{"compound": "MoCrGaC", "space_group": "P-3m1, trigonal", "method": "DFT-PBEsol", "lowest optical phonon at the zone centre (negative if imaginary) [cm⁻¹]": 87.55}
{"compound": "beta-Li3TaO4", "system": "+1% uniaxial strain parallel to [001]", "method": "DFT-r2SCAN", "remark": "doubtful", "hole mass (harmonic mean over directions) [m_e]": 1.943}
{"compound": "C7H5P", "space_group": "Pc", "system": "+1% uniaxial strain along [010]", "method": "rVV10", "energy relative to the unstrained cell [meV/atom]": 0.037, "uniaxial stress, positive in tension [GPa]": 0.058}
{"compound": "Ti3VAl2N2", "space_group": "P-3m1, trigonal", "system": "ordered, space group P-3m1, 0% unlike pairs", "method": "rSCAN", "density of states within about 0.4 eV of the Fermi level [states/eV per atom]": 0.468}